First-principles data

formula  space group  system  functional  (001) out-of-plane strain [%]
tetragonal BiY2O2  I4/mmm  (001)-plane biaxial strain: -0.75%  GGA-PBEsol  0.479
tetragonal TiWO4  I-4m2  (001)-plane biaxial strain: +2%  GGA-PBE  -0.703
Sr2TiRuO6  P4/mmm  -1.5% biaxial strain in the (001) plane  GGA-PBEsol  0.925
rutile GeO2  P42/mnm  (001)-plane biaxial strain: +1%  GGA-PBE  -0.579